Within DFT (PBEsol), a neutral Rh vacancy (VRh) in TiRh2Sn intermetallic (space group I4/mmm, tetragonal) (32-atom supercell) (remark: doubtful: the average over energy may be far from the value at the Fermi level itself, and can even change the other way) is found to have a density of states within about 0.4 eV of the Fermi level of 0.504 states/eV per atom.